Calculated properties

| Compound | System | Theory | Remark | Core-level C 1s binding energy (from the vacuum level of the adsorbate-free surface, calibrated to one measured line) [eV] |
|---|---|---|---|---|
| fluorinated monoclinic HfO₂(001) surface with 7.6 bridging F atoms per nm² | C atom (bonded to 2 H and C, and to Hf of the surface) of intact adsorbed C2H4, areal coverage of 0.95 per square nanometer | HSE06 ΔSCF on r²SCAN+rVV10 geometries | its lab check passed, but had no case like this; one of several forms of this termination; the surface is metastable, as it has a lower form | 290.63 |
| amorphous SiO2 with 2.1 OSiMe3 and 2.1 OH per nm² | C atom (in C4H13HfO4; bonded to 3 H and O; C-O 1.44 Å) of reacted Hf(OMe)4 (turned into C4H13HfO4 (with H from the slab, on O)), coverage 0.69 per nm² | HSE06 ΔSCF on r²SCAN+rVV10 geometries | its lab check passed, but had no case like this; one small patch, and a learned potential made the glass; the surface is metastable, as it has a lower form; other products may be lower | 291.59 |